First-principles data

Calculations on the reaction Sc(Me-amd)3* → Sc(CH3NC(CH3)NCH2)(Me-amd)2* + H* on Al/Sc-terminated Al3Sc(111) precovered with 3.4 C2H5 per nm² (2.03 nm² cell, Me-amd: N,N'-dimethylacetamidinate) with harmonic transition-state theory on rev-vdW-DF2 (remark: this method missed its lab check on clean surfaces' barriers; may be too fast, as any rise to the separated fragments isn't counted) yield a log₁₀ of the forward rate constant k_f (s⁻¹) at 200 °C of 3.6, a log₁₀ of the forward rate constant k_f (s⁻¹) at 300 °C of 5.2, a log₁₀ of the forward rate constant k_f (s⁻¹) at 400 °C of 6.4 and a log10 of the reactive uptake coefficient at 300 °C, excluding site blocking by the layer of -6.4.
Calculations on a substitutional Hg impurity in carbon (C) in Fd-3m (charge 0, spin 1, about C2v symmetry, nucleus: C with 3 C at 1.49 to 1.50 Å and 1 Hg at 1.96 Å, with the most spin, mean of 2 alike) with r2SCAN on HSE06 geometries yield a ∫(ρ↑ − ρ↓) dV over the atom's Voronoi cell of 0.422 electrons.
Calculations on Sb on Sn's site next to Zn on Sn's site in rutile SnO2 in P42/mnm (charge 0, spin 1/2, about Cs symmetry, nucleus: Sn with 6 O at 2.02 to 2.10 Å, 4.8 Å from the atom with the most spin, mean of 2 alike) with DD-PBE0 on HSE06 geometries (remark: the isotropic part lacks core polarization) yield an isotropic ¹¹⁹Sn hyperfine coupling constant A_iso of 12.5 MHz and an anisotropic ¹¹⁹Sn hyperfine coupling constant b (A∥ = a + 2b) of -0.86 MHz.
With optB88-vdW on rev-vdW-DF2 geometries, we obtain for an ordered monolayer of C6H6O (R-OH → RO* + ½ H2, R = phenyl) on clean rhodium (111) surface (packing density 4.6 molecules/nm², 2 per supercell) (remark: this kind of calculation missed its lab check; such changes were mostly too negative; noisy by about 0.05 eV) a ΔWF upon coating of -1.40 eV.
With HSE06, we obtain for oxygen vacancy (V_O) in the vicinity of the Al2O3/Ge(001) interface (0.6 Angstrom into the amorphous Al2O3 layer from interface 2, the lower Ge(001) surface facing Al2O3, site bonded to 1 Al + 2 Ge) (remark: one site in one model; a metastable level; includes a wider rearrangement of the stack; not converged with the cell's size; this method missed its lab check) an E(-1/-2) − E_V, with E_V of Ge of 0.20 eV, an E_C − E_t (-1/-2, Ge) of 0.47 eV, a -1/-2 trap level above the valence band edge of amorphous Al2O3 of 2.45 eV and a depth of the (-1/-2) defect level below the conduction band edge of amorphous Al2O3 of 2.99 eV.
Calculations on oxygen vacancy (V_O) in the vicinity of the GeO2/Ge(111) interface (2.3 Å from interface 1 in a-GeO2, coordinated by 2 Ge) with r2SCAN (remark: one site in one model; one charge is only metastable; the carrier is trapped on other atoms nearby; the same calculation in HSE06 missed its lab check) yield an E(0/-2) − E_V, with E_V of Ge of 0.92 eV.
With rev-vdW-DF2, we obtain for adsorbed SiH3Cl on tetragonal MoSi2(112) (Si termination, 16.9 F/nm² preadsorbed) (supercell area of 1.24 nm²) (remark: the surface itself rearranges; the layer has a lower arrangement that the search missed; may include a further rebuilding of the surface) a net Bader charge of the adsorbate of 0.04 e, a change in work function due to adsorption of -0.32 eV and a largest harmonic frequency of the adsorbed species of 2208 cm⁻¹.
With LAK on r2SCAN geometries, we obtain for an In atom (bonded to 5 O at 2.08 to 2.26 Å) (the lower in coupling of 2 such) in amorphous ternary oxide containing indium and gallium in a mole ratio of 1 to 1 (defect-free, melt-quenched sample 8) (remark: such values missed their lab check, which had only other elements; a learned potential made the glass) a ¹¹⁵In nuclear quadrupole coupling constant (C_Q) of 202 MHz.
Calculations on the reaction Ge-H* + AlMe2(OiPr) → Ge-Me* + AlHMe(OiPr) (ligand's swap with surface hydrogen) on H-covered Ge(100)-(2×1) at 1 ML (one H per dimer atom) (1.28 nm² supercell) with transition-state theory on rev-vdW-DF2//r2SCAN+rVV10 (remark: not checked against measurements) yield a log k (base 10, s⁻¹) referenced to the adsorbed state, T = 100 °C of -2.5, a log k (base 10, s⁻¹) referenced to the adsorbed state, T = 200 °C of 0.5, a log k (base 10, s⁻¹) referenced to the adsorbed state, T = 300 °C of 2.5 and a log k (base 10, s⁻¹) referenced to the adsorbed state, T = 400 °C of 3.9.
With r2SCAN+rVV10, we obtain for the ligand transfer F* + Al(CH3)3 → CH3* + AlF(CH3)2, which hands CH3 to a top Y atom (originally bonded to 3 O and 3 F) on fluorinated bixbyite Y2O3(111) with 3.1 F/nm² (1.94 nm² supercell) (remark: the saddle may be that of another motion) a Bader charge of the reacting Y atom in the activated complex of 2.20 e, a Bader charge of the reacting F atom in the activated complex of -0.91 e, a Bader charge of the reacting Al atom in the activated complex of 2.42 e and a Bader charge of the reacting C atom in the activated complex of -0.60 e.
With r2SCAN, we obtain for Sn at the Rh(111)/β-Si3N4(0001) coincidence interface (1.56 nm² of interface per solute atom, surface cell ratio 25:3, relative rotation 30°, residual Si3N4 strain 2% / 2%) (remark: not checked against measurements; an idealized interface, with no sites tried inside the Si3N4; the host has moments that may be an artifact; the fracture surfaces are metastable) a ΔE_seg (free surface) for a solute moving from a bulk Rh substitutional site onto the Rh fracture surface, negative if bound of -1.43 eV.
With PBEsol, we obtain for a Rh adatom on Al(100) (remark: the same calculation in r2SCAN+rVV10 missed its lab check on barriers; the adatom is metastable, as it's lower once it enters or rearranges the surface; it may sink or react before it hops; the adatom is partly embedded, or the surface buckles under it) a lowest-barrier direction's hop activation energy of 0.369 eV.